Calculated properties

- Al3Ti (I4/mmm), freestanding nanowire (growth direction [100], diameter 1.58 nm), D0_22, 48-atom repeat unit (Al36Ti12), T = 300 K, axial transport: RPBE on rescaled r²SCAN geometries (remark: not checked against measurements; functionals differ widely on its moments) ballistic conductance G_b with E_F shifted by -0.2 eV 8.97 G₀, ballistic conductance G_b with E_F shifted by -0.1 eV 9.41 G₀, ballistic conductance G_b with E_F shifted by +0.1 eV 9.26 G₀, ballistic conductance G_b with E_F shifted by +0.2 eV 9.00 G₀